Computed values

According to r²SCAN+rVV10, the etch step (*NH)SiF(CH3)2 + H2O(g) → *NH2 + SiF(CH3)2(OH)(g) (H2O breaking the last Si-N back bond) on α-cristobalite SiO2(101) with 4.9 single silanols per nm² (1.63 nm² cell) has a length of the new N-H bond in the product of 1.01 Å.
According to r²SCAN + Landauer transport, Cu at the Σ11 (113)[1-10] symmetric tilt grain boundary in fcc Al (substituting for Al, 7.56 solute atoms per nm²) (remark: this method missed its lab check on pure metals' clean boundaries; the solute changed the boundary's structure; may not be converged) has a specific resistance added to the clean boundary's of 0.137 fΩ m², a specific resistance of 0.484 fΩ m², a mean electron reflection probability of 41.0 % and a Landauer conductance per area of 0.8479 ×10¹⁵ S/m².
According to r²SCAN+rVV10, the band of the symmetric C-H stretch of CH3 bonded to N (6 modes per cell) at the reacting site after the step O-H* + Hf(NMe2)4 → O-Hf(NMe2)3* + HNMe2 on β-Si$_3$N$_4$(0001) (OH: 6.0 nm⁻², NH: 6.0 nm⁻²) (1.5 nm² cell) (remark: not checked against measurements; the product may have lower forms) has an infrared intensity (per cell, field normal to the surface) of 75 km/mol.
At the ωB97M-V//r²SCAN+rVV10 level, the reaction Zr* + 4 F* + 4 HI(g) → Zr vacancy + ZrI4(g) + 4 HF(g) at a top Zr atom (originally bonded to 6 F) on amorphous form of ZrF$_4$ (1.39 nm² cell) (remark: r2SCAN+rVV10 missed its lab check on which materials etch; one site of one small amorphous model) shows an overall reaction energy per atom removed of 4.36 eV.
According to HSE06 on r²SCAN geometries, an O atom (of a hydroxyl; neighbours Ga at 1.89 Å (which has 4 O), In at 2.33 Å (6 O), In at 2.35 Å (6 O); H at 1.003 Å; 1.0 Å from the defect) at interstitial H (charge +1; as a hydroxyl; nearest metals Ga at 2.3 Å, In at 2.4 Å, Ga at 2.6 Å, In at 3.0 Å and In at 3.4 Å) in a-InGaO (In:Ga = 2:1) (remark: such values missed their lab check; a learned potential made the glass; the sign means little, as η is near 1) has a quadrupole coupling C_Q of ¹⁷O of -4.56 MHz and a field-gradient asymmetry η of 0.95.
According to RPBE//r²SCAN+rVV10, the ligand transfer O* + PCl3 → O-PCl2* + Cl*, which hands Cl to a top Ti atom (originally bonded to 5 O) on bare (110) surface of rutile TiO$_2$ (1.15 nm² cell) (remark: not checked against measurements; a higher saddle may lie on the way; a lower path may exist; a spin crossing wasn't calculated; its electronic state is in doubt; other bonds change too; sensitive to the slab's thickness; the saddle covers only a later part of the step; the surface has already gained unpaired spins) has an activation barrier (from the adsorbed state) of 0.02 eV and an overall barrier (largest rise from any state to a later one) of 1.30 eV.
According to r2SCAN, Li on the Si site (Li$_{Si}$) in zirconium silicate [I4$_1$/amd] (remark: this charge state isn't settled) has a Bader charge of the Li atom (defect charge +3) of 0.89 e, a Bader charge of the Li atom (defect charge +2) of 0.88 e, a Bader charge of the Li atom (defect charge +1) of 0.88 e, a Bader charge of the Li atom (defect charge 0) of 0.88 e and a Bader charge of the Li atom (defect charge -3) of 0.88 e.
According to r²SCAN+rVV10//rev-vdW-DF2, the SiH$_4$* → SiH$_3$* + H* step on Si-terminated t-MoSi$_2$(112) at a PF$_3$ precoverage of 4.0 nm⁻² (1.24 nm² cell) (remark: the same calculation in rev-vdW-DF2 missed its lab check on clean surfaces' barriers; the surface itself rearranges; the layer rearranges into a lower form than its reference; an adsorbed state may be short-lived; the layer has a lower arrangement that the search missed; counts from the reactant's rearranged layer; the top may be too high, as its layer is in a higher form than the reactant's; the search may have missed a lower arrangement of the layer) has an activation barrier from the adsorbed reactant of 0.75 eV.